Computed values

baddeleyite (zirconia), Te_O defect, charge -1, spin 1/2, on the O site with 3 Zr at a mean 2.09 Å, about C1 symmetry, nucleus: Te with 4 Zr at 2.60 to 2.93 Å and 5 O at 2.71 to 2.99 Å, part of the defect, 2.6 Å from the atom with the most spin / hybrid DFT (HSE06) (remark: the isotropic part lacks core polarization; in a test radical the isotropic part was over 25% off the all-electron value) / principal component of the ¹²⁵Te A tensor smallest in absolute value: 77.1 MHz / ¹²⁵Te Ayy (principal hyperfine value intermediate in magnitude): 80.0 MHz / ¹²⁵Te hyperfine tensor eigenvalue largest in magnitude: 92.6 MHz